Computed values

Calculations on the transition state of the gas-phase ligand exchange Cu(Me-amd) + Al(CH3)3 → Cu(CH3) + Al(Me-amd)(CH3)2 (singlet path, step 2 of 2; Me-amd: N,N'-dimethylacetamidinate) with ωB97X-D3(BJ) yield an Al–N distance (bond formed in the reaction) of 1.93 angstrom and a Mayer bond order of the Al–N bond formed in the reaction of 0.96. With harmonic transition-state theory on rev-vdW-DF2, we obtain for CCHCH2CC(ads) → CCHCHCC(ads) + H(ads) on the Ru(0001) surface (remark: this method missed its lab check on barriers) a log10 k_fwd (s⁻¹) at 200 °C of 5.8, a log10 k_fwd (s⁻¹) at 300 °C of 7.1, a log10 k_fwd (s⁻¹) at 400 °C of 8.0 and a base-10 logarithm of the per-site reverse rate constant in s⁻¹ at 300 °C and unit coverages of 4.5.